DFT results

crystal	symmetry	method	result
Sr2AlSbO5	P-1	DFT-r2SCAN	density 4.61 g/cm³; energy above competing phases 29 meV/atom; cohesive energy 5.42 eV/atom
Fe2ScVO6	R3	r2SCAN+U	shear modulus 83 GPa; Young's modulus 220 GPa
AgAsSe3	No. 14	r2SCAN+rVV10	density 5.80 g/cm³; energy above competing phases 20 meV/atom; cohesive energy 2.96 eV/atom
MnCo2Al4	No. 166	DFT-r2SCAN	gain of a spin spiral over the lowest collinear order 0.0 meV per magnetic atom; twist of the spin spiral 0 ° per nm; angle from collinear of the spiral's nearest spins that turn 0.00 °
La2GaP	No. 63	DFT-r2SCAN	bulk modulus 62 GPa
Zr3Ti2Mn3	No. 160	DFT-r2SCAN	largest atomic moment 3.25 μB; magnetisation 0.14 T; size of the spin polarisation at Fermi level 48 %
Mg5Be7As8	No. 12	DFT-HSE06	calculated least direct gap 1.74 eV
ZnHfMoO6	No. 60	DFT-r2SCAN	density 7.03 g/cm³; energy above competing phases 65 meV/atom; cohesive energy 5.91 eV/atom
Ti4Mn5NiGe2	No. 38	DFT-r2SCAN	largest atomic moment 3.04 μB; magnetisation 0.33 T; size of the spin polarisation at Fermi level 12 %; lead of parallel spins over the best other order -32 meV per magnetic atom
SrNb	No. 164	DFT-r2SCAN	density 3.79 g/cm³; energy above competing phases 245 meV/atom; cohesive energy 3.87 eV/atom; states at Fermi level 1.07 per eV per atom
Cr2Se2S	No. 15	r2SCAN+rVV10	energy of formation -0.9 eV per atom
PtC	No. 143	r2SCAN+rVV10	volume 12 Å³ per atom